First-principles data

Formula & Space group & System & Method & Remark & Result & observed \\
\hline
antimony tritelluride & Fdd2, orthorhombic & point defect $\mathrm{Pb_{Sb}}$, 1 in 12 & r²SCAN & doubtful: the cells may differ in a second way, such as a distortion that only some of them made, so their differences needn't come from the stated change & a-axis lattice constant 13.33 Å; unit-cell edge length b 14.15 Å; c lattice constant 7.617 Å; mean dopant–neighbour distance over the 6 closest atoms 3.258 Å; relative change in volume per atom 0.410 % & - \\
CoRh$_2$S$_4$ & Fd-3m, cubic & - & r²SCAN & - & a-axis lattice constant 9.604 Å; mass density 5.893 g/cm3; mean nearest-neighbour (NN) spacing 2.195 Å; mean nearest-neighbour (NN) distance of sulfur for a coordination number of 4 2.313 Å & a = 9.8 Å (spinel) \\